{"formula": "m-zirconia", "case": "complex of La incorporated on the Zr sublattice and Ta incorporated on the Zr sublattice, charge +1, spin 1/2, about C1 symmetry, nucleus: Zr with 7 O at 2.03 to 2.27 Å, 2.27 Å from the atom with the most spin", "xc": "HSE", "remark": "hardly checked against measurements for such a metal; a lower, rearranged state exists; the isotropic part is numerically unsure by about 3 MHz; the isotropic part lacks core polarization", "isotropic ⁹¹Zr hyperfine coupling a [MHz]": 5.23}